First-principles data

At the ωB97M-V/SMD//B3LYP-D4 level, the Ge(OH)F₂-SiH₃ + H₂O₂ reaction in water (Ge–Si bond oxidation, cluster model of SiGe) (stepwise oxidation mechanism, 3 additional explicit waters, etchant concentration 1 mol/L) (remark: this method missed its lab check; in ωB97M-V/SMD it lies below a neighboring minimum, so is no barrier from that side) shows a TS2 free energy referenced to the free reactants (H-transfer step, T = 25 °C) of -36.3 kJ mol⁻¹.

According to PBE0-D3(BJ)/SMD//B3LYP-D4, the aqueous cleavage of the Si-O bond of SiH(SiH3)2-OH (a cluster model of silicon) by water (helped by H3PO4) (associative pathway, 3 additional explicit waters, etchant concentration 1 mol/L) (remark: this method missed its lab check; in ωB97M-V/SMD it lies below a neighboring minimum, so is no barrier from that side) has a Gibbs free energy of TS2 (Si–O bond cleavage with H transfer) relative to the separated reactants at 25 °C of 63.7 kJ mol⁻¹.

At the r²SCAN-D4/SMD//B3LYP-D4 level, the aqueous-phase F⁻ + SiH₃-SiH₃ step cleaving the Si-Si bond (cluster representation of silicon) (associative pathway, 2 additional explicit waters, etchant concentration 1 mol/L) (remark: this method missed its lab check; no saddle was found, so a constrained structure stands in for it; in ωB97M-V/SMD it lies below a neighboring minimum, so is no barrier from that side) shows a ΔG(TS2, Si–Si cleavage) vs. separated reactants at 25 °C of 71.6 kJ mol⁻¹.

At the LC-ωPBE-D3(BJ)/SMD//B3LYP-D4 level, Si–Sn bond cleavage in SiH₂(OH)-SnH₃ (a cluster model of SiGeSn) by HF₂⁻ in aqueous solution (associative pathway, 3 additional explicit waters, etchant concentration 1 mol/L) (remark: this method missed its lab check; in ωB97M-V/SMD it lies below a neighboring minimum, so is no barrier from that side) shows a G(TS2) − G(separated reactants) for the Si–Sn bond-breaking step at 25 °C of 44.2 kJ mol⁻¹ and a TS4 Gibbs energy ΔG referenced to the separate reactants at 25 °C (transfer of hydrogen) of 13.8 kJ mol⁻¹.